We ran DFT-PBEsol on Mg4Zn3O7 (space group #166) (ordered, space group R-3m, 43% unlike pairs) and found that its energy relative to the R-3m order with 14% unlike pairs is -2.728 meV/atom. When MoWB4 (space group R-3m) (R-3m order with 0% unlike pairs) is calculated with LAK (remark: doubtful: it includes the strain energy of another functional's geometry), the energy relative to the R-3m order with 14% unlike pairs is 1.432 meV/atom.